First-principles data

r²SCAN+rVV10 run on Fr2PoSe2 [Cmc21, no. 36] finished: cell volume per atom = 43.5 Å³/atom
r²SCAN run on PdCu6 [R-3m, no. 166] finished: cell volume per atom = 12.0 Å³/atom
r²SCAN run on CaLaPt2P2 [P-3m1, no. 164] finished: cell volume per atom = 20.5 Å³/atom
r²SCAN run on TlAc3O6 [Cmc21, no. 36] finished: cell volume per atom = 18.4 Å³/atom